formula	space group	case	theory	remark	result
substrate-free Hf0.5Zr0.5O2 film 5 cation layers thick, cut parallel to the (101) plane of the tetragonal P42/nmc crystal	-	cations ordered in alternating Hf and Zr planes, 3 NH3 added to each face of the 45 Å² surface cell, Miller indices for a 3.6 × 3.6 × 5.2 Å cell	r2SCAN+rVV10	not checked against measurements; it may have no barrier to the lower form; only metastable	surface stress σ_s parallel to the 7.16 Å side of the cell (+ tensile, − compressive) 0.04 N/m; surface stress component perpendicular to the 7.16 Å axis (positive in tension) -1.58 N/m
TiO2:Dy,Ta (rutile, 1 Dy_Ti + 1 Ta_Ti in 16 f.u.)	-	most stable configuration found, cell and ions fully relaxed, Cm symmetry, ideal rutile axes (a ≤ b)	LDA	the same calculation in PBEsol on the r2SCAN+rVV10 structure missed its lab check; the rutile cell can't hold a distortion that may lower it	a-axis high-frequency permittivity ε_∞ 7.06; ion-clamped dielectric constant along b 7.06; ε_∞ along c 8.29
α-quartz GeO2	-	Mg substituting for Ge, charge +2, spin 2, about C1 symmetry, nucleus: Ge with 4 O at 1.72 to 1.82 Å, 4.24 Å from the atom with the most spin	DD-PBE0 on HSE06 geometries	a lower, rearranged state exists; the ground state is unsure; the isotropic part lacks core polarization	⁷³Ge Fermi contact hyperfine interaction 4.19 MHz; anisotropic ⁷³Ge hyperfine coupling constant b (A∥ = a + 2b) 0.11 MHz
wurtzite GaN	P63mc	Mn on Ga's site next to Si on Ga's site, charge +1, Cs symmetry, local vibrational mode: the 5th highest of 8, mostly of atoms other than the defect's Si, in a phonon gap	r²SCAN	-	fraction of the mode's kinetic energy on one N atom 1.75 Å from the defect Si atom 0.53; fraction of the mode's kinetic energy on one N atom 1.79 Å from the defect Si atom 0.09; fraction of the mode's kinetic energy on an N atom 1.78 Å from the defect's Si (larger fraction of 2 such atoms) 0.08; mode kinetic energy fraction on N at 1.78 Å from the defect Si atom (lower value of 2 such neighbors) 0.06; fractional contribution of the defect's silicon atom to the kinetic energy of the mode 0.05; mode KE fraction on one nearby Mn 0.03
amorphous In-Ga-Zn oxide (In:Ga:Zn = 1:3:6)	-	O atom (neighbours Ga at 1.81 Å (which has 4 O), Zn at 1.96 Å (5 O), In at 2.11 Å (6 O)), defect-free, quenched sample 6	r2SCAN ΔSCF	not checked against measurements; a learned potential made the glass	XPS chemical shift ΔE_b of the O 1s level relative to its mean in the defect-free film -0.35 eV
Si–Ge bond cleavage in SiH2(GeH3)-GeH3 (a cluster model of SiGe) by F⁻ in aqueous solution	-	1 further explicit water, etchant at 1 mol/L, associative path	ωB97M-V/C-PCM//B3LYP-D4	this method missed its lab check; the change with temperature is unreliable; with so few waters the barrier may be far off; ωB97M-V's barriers for Ge and SiGe are far above those from measured etch rates	decadic logarithm of the Eyring–Polanyi rate per bond in s⁻¹ at 80 °C with etchant at 1 mol dm⁻³ 7.2
In-Ga-Zn oxide (amorphous, 1:1:2 metal atomic ratio)	-	Zn atom (bonded to 4 O; 2.72 Å from the defect) at interstitial H (charge +1; as a hydroxyl; nearest metals Ga at 2.5 Å, In at 2.7 Å, Zn at 2.7 Å, Zn at 2.7 Å and Zn at 2.9 Å)	HSE06 on r2SCAN geometries	such values missed their lab check; a learned potential made the glass	⁶⁷Zn quadrupolar coupling constant C_Q 10.4 MHz
gas-phase chlorination of the Pt precursor MeCpPtMe3 by TiCl4 to MeCpPtMe2Cl, with Ti(CH3)Cl3 as coproduct	-	-	PBE0-D3(BJ)//ωB97X-D3(BJ)	not checked against measurements	enthalpy change of the reaction at 298 K 80.0 kJ mol⁻¹
bare (0001)-oriented β-Si3N4 surface	-	C atom (in C4H10AlO; bonded to 3 H and C; one of 2 alike) of the adsorbed product of the step AlMe2(OiPr) → AlMe(OiPr)* + Me*, adsorption density 0.67 nm⁻²	HSE06 ΔSCF on r2SCAN+rVV10 geometries	its lab check passed, but had no case like this; the surface is metastable, as it has a lower form; the product may have lower forms	C 1s binding energy (referenced to the vacuum level of the adsorbate-free surface, calibrated to one measured line) 290.62 eV
In-Ga-Zn oxide (amorphous, 2:3:1 metal atomic ratio)	-	O atom (bonded to 2 In and 1 Ga at 1.83 to 2.17 Å), quenched, defect-free, sample ID 5	HSE06 on r2SCAN geometries	such values missed their lab check; a learned potential made the glass	NQCC C_Q for ¹⁷O 5.58 MHz
Zn2SnO4 (P4122) doped with Mo on 3.12% of the Zn sites (7.7×10²⁰ cm⁻³)	-	periodically repeated neutral dopants, site with 6 O neighbors, r2SCAN lattice constants of the pristine host, no SOC	LAK on r2SCAN geometries	not checked against measurements	theoretical band centre of the majority-spin Mo d impurity band in the band gap above the VBM 1.61 eV; theoretical bottom edge of the Mo d level (majority spin) in the gap relative to the VBM 1.43 eV; theoretical maximum energy of the majority-spin Mo d-derived gap states above the VBM 1.75 eV; occupancy of the majority-spin Mo d-like gap state 100 %; PDOS weight on Mo of the majority-spin Mo-d in-gap state 78 %
clean TiN(100)	-	surface N atom (bonded to 5 Ti, and to C of the adsorbate; level with the adsorbate-free surface's top heavy atom) beside intact adsorbed COS, adsorption density 0.86 nm⁻²	r2SCAN+rVV10	-	smallest bonded N–Ti distance 2.20 Å; distance from N to its farthest bonded Ti neighbor 2.28 Å; r(N_surf–C_ads) 1.39 Å
cubic BN (F-43m) with Si on 3.12% of the B sites (2.7×10²¹ cm⁻³)	-	periodic array of neutral dopants, at the undoped r2SCAN lattice, no spin-orbit coupling	LAK on r2SCAN geometries	not checked against measurements	Fermi level position above the CBM (pristine host, same electron density, compensating jellium) 0.725 eV
monoclinic HfO2	P21/c	W on Hf's site next to interstitial O, charge +1, spin 1/2, about C1 symmetry, nucleus: O with 1 O at 2.03 Å and 3 Hf at 2.09 to 2.19 Å, 2.03 Å from the atom with the most spin	r2SCAN on HSE06 geometries	this charge is never the stable one; in a test radical the isotropic part was over 25% off the all-electron value	Fermi contact hyperfine coupling a_iso of ¹⁷O -68.6 MHz; anisotropic ¹⁷O hyperfine coupling constant b (A∥ = a + 2b) -66.7 MHz
reaction Co(EtCp)2* → Co(cyclo[C(CHCH3)CHCHCHCH])(EtCp)* + H* on Si-terminated CoSi2(111) precovered with 4.0 CH3 per nm²	-	slab cell with a surface area of 1.49 nm²	harmonic transition-state theory on RPBE//rev-vdW-DF2	any barrier to entering the layer is left out; may be too fast, as any rise to the separated fragments isn't counted	log₁₀ of the reaction probability per gas-surface collision at 300 °C, without blocking by the layer -18.5
reaction Ti(CH3)Cl3* → Ti(CH3)Cl2* + Cl* on Al-terminated γ-TiAl(110) precovered with 8.8 Cl per nm²	-	slab cell with a surface area of 1.37 nm²	harmonic transition-state theory on rev-vdW-DF2	this method missed its lab check on clean surfaces' barriers; the surface itself rearranges; counts from the reactant's rearranged layer; the top may be too high, as its layer is in a higher form than the reactant's; the search may have missed a lower arrangement of the layer; may include a further rebuilding of the surface; the layer is metastable; only an estimate, as no saddle converged; may be too fast, as any rise to the separated fragments isn't counted	log₁₀ of the reaction probability per gas-surface collision at 300 °C, without blocking by the layer -26.4
clean α-Al2O3(0001)	-	C atom (in C4H10AlO; bonded to 3 H and Al, and to Al of the surface) of reacted AlMe2(OiPr) (split into C4H10AlO (on Al and O) and CH3 (on Al)), adsorption density 0.73 nm⁻²	PBEsol ΔSCF on r2SCAN+rVV10 geometries	not checked against measurements; other products may be lower	C 1s core-level shift (CLS) referenced to C coordinated by 3 H and Al in the free Al(CH3)2(OiPr) molecule 0.16 eV
CH3C* on Al/Ru-terminated RuAl(110)	-	slab cell with a surface area of 1.01 nm²	RPBE//rev-vdW-DF2	not checked against measurements	E_f per adsorbate at 8.9 nm⁻² (average, referenced to CH4(g) and H2(g)) 2.43 eV; E_f per adsorbate at 9.9 nm⁻² (average, referenced to CH4(g) and H2(g)) 2.73 eV
m-phase HfO2 (P21/c) containing lanthanum at 6.25% and tungsten at 3.12% of all cations	-	unstressed, disorder represented by a single Hf29La2WO64 quasirandom cell	r2SCAN+rVV10	-	direction-averaged clamped-strain static permittivity 18.8; smallest eigenvalue of the static ε_r tensor at zero strain change 15.1; intermediate principal static κ at fixed strain 19.8; highest principal component of the static clamped-strain permittivity 21.6
ZB GaAs	-	Se–vacancy defect pair (Se(As)–V(Ga)), charge 0, spin 1, about Cs symmetry, nucleus: As with 3 Ga at 2.44 to 2.46 Å, with the most spin, mean of 2 alike	DD-PBE0 on HSE06 geometries	the ground state is unsure; the isotropic part lacks core polarization	⁷⁵As isotropic hyperfine coupling constant a_iso 144 MHz; ⁷⁵As anisotropic hyperfine constant b (A∥ = a + 2b) 61.6 MHz
Si	Fd-3m	interstitial V at the 90° Shockley partial, Burgers vector 1/6⟨112⟩, line along ⟨110⟩, glide plane (111), core structure: glide set, with the double-period reconstruction, one defect per 15.4 Å of line	r²SCAN	this method missed its lab check	defect–dislocation binding energy at E_F = E_V + 0.07 eV, positive for attraction 0.24 eV; defect–dislocation binding energy at E_F = E_V + 0.59 eV, positive for attraction 0.40 eV
Al replacing Hf near the interface of an amorphous HfO2 layer on amorphous Al2O3	-	2.2 Å into the amorphous HfO2 from interface 2, at a site bonded to 6 O, Fermi level at the VBM of amorphous HfO2, against fcc Al and hcp Hf	r²SCAN	one site in one model; not converged with the cell's size; not checked against measurements	formation energy of the defect with charge q = +1 3.44 eV; formation energy of the defect with charge q = 0 4.17 eV; formation energy of the defect with charge q = -1 4.82 eV
TiB2	P6/mmm, hexagonal	Sn substituting for B, chemical-potential range limited by precipitation of the pure elements or by vacancies forming spontaneously, without other compounds as competing phases	RPBE on r2SCAN geometries	not checked against measurements; may not be converged with the cell's size	heat of solution of bulk tin at the Ti-rich limit 7.18 eV; heat of solution of bulk tin at the B-rich limit 8.73 eV
amorphous In-Ga-O with In:Ga = 1:5	-	Ga atom (bonded to 5 O; 3.52 Å from the defect) at an O vacancy (charge 0; the missing O was bonded to 3 Ga; nearest metals Ga at 1.7 Å, Ga at 2.2 Å, Ga at 2.2 Å, Ga at 3.4 Å and Ga at 3.5 Å)	LAK on r2SCAN geometries	such values missed their lab check; a learned potential made the glass; includes a lasting rearrangement of the glass	nuclear quadrupole coupling constant C_Q of ⁷¹Ga 12.4 MHz
beta-Ga2O3	C2/m, monoclinic	P substituting for O, on O bonded to 3 Ga at 1.91 Å on average, magnetization 1 μB per cell at charge 0 and 0 μB per cell at charge -1	DD-r2SCAN	one charge is never the lowest (negative U); the host also self-traps holes; such barriers missed their lab check, and real ones can be far lower	ΔE_b for h⁺ capture (Marcus), initial charge state -1 1.20 eV
near-interfacial O_i defect in an a-HfO2/a-InGaZnO4 stack	-	6.1 Å into the amorphous InGaZnO4 from interface 1, bonded to 1 In + 1 O + 1 Zn at charge 0, bonded to 3 Ga + 1 In at charge -2	HSE06	one site in one model; this method missed its lab check	effective correlation energy U_eff at charge state -1 -1.63 eV
SiO2 on Si3N4	-	added B atom (bonded to 3 N at 1.46 to 1.50 Å; 6.6 Å into the amorphous Si3N4 from the interface) at a Si dangling bond (backed by three N) with B in place of the Si (charge -2; 6.6 Å into the amorphous Si3N4 from the interface) in a stack	r2SCAN ΔSCF on HSE06 geometries	atoms' shifts narrowly missed their lab check; one small model of the interface; its carriers may lie in a trap of the stack's own	B 1s core-electron binding energy (CEBE) relative to E_v of amorphous Si3N4, after one-point calibration to experiment 189.30 eV
4H-SiC	-	F–vacancy defect pair (F(C)–V(C)), kk configuration on C sites, total magnetic moment 1 μ_B for q = +2 and 0 μ_B for q = +1, metastable configuration for q = +1	DD-r2SCAN	from an extrapolated curve; such barriers missed their lab check, and real ones can be far lower	E_b,n (classical, CC diagram, q = +2 before capture) 1.05 eV
reaction MoF6* → MoF5* + F* on Si-terminated tetragonal MoSi2(112) precovered with 6.5 CH3 per nm²	-	slab cell with a surface area of 1.24 nm²	optB88-vdW//rev-vdW-DF2	the same calculation in rev-vdW-DF2 missed its lab check on clean surfaces' barriers; the layer has a lower arrangement that the search missed; the saddle has no imaginary mode on a rigid slab; the surface itself rearranges; the layer rearranges into a higher form than its reference, and a lower one may exist; may include a further rebuilding of the surface; any barrier to entering the layer is left out; the saddle is mainly another motion than the bond's breaking	E_a,app (from the gas-phase reactant) -0.69 eV
abstraction Ru(CH2CHCHCH2)(PhEt)(g) + F(g) → Ru(cyclo[C(CHCH3)CHCHCHCHCH])(CH2CHCHCH2)(g) + HF(g)	-	PhEt: ethylbenzene	ωB97X-D3(BJ)	-	q_Hirshfeld(Ru) in product 1 0.33 e; newly formed F–H bond distance in product 2 0.93 Å; F-H Mayer BO (bond formed, product 2) 0.97; Hirshfeld partial charge q(F) in the second product -0.22 e
polar orthorhombic (Pca21) HfO2 with Gd on 6.25% of the cation sites and compensating vacancies on 1.56% of the O sites	-	(111)-oriented film at 0% epitaxial strain, biaxial, one Hf30Gd2O63 special quasirandom structure, uniform switching in which polar layers become spacers and vice versa	PBEsol	not checked against measurements	barrier height for polarization switching 60.9 meV per formula unit; total energy change on polarization reversal with the dopant configuration frozen 18.1 meV per formula unit; ferroelectric polarization P_s along c, half of the total reversal 2P_s 49.0 μC cm⁻²
TaH2F3 + H2 → TaH3F2 + HF (gas-phase protonolysis)	-	-	PW6B95-D3(BJ)//ωB97X-D3(BJ)	the same calculation in ωB97M-V missed its lab check on activation energies; the saddle lies below the separated products	enthalpic barrier at 298 K from infinitely separated reactants along the singlet reaction path 140.4 kJ mol⁻¹